DFT results

NbB2 (P6/mmm) / DFT-r2SCAN / ⟨q_Bader⟩ (Nb): 1.39 e / ⟨q_Bader⟩ (B): -0.70 e
tetragonal NbAl3 (I4/mmm) / DFT-r2SCAN / ⟨q_Bader⟩ (Nb): -0.59 e / ⟨q_Bader⟩ (Al): 0.20 e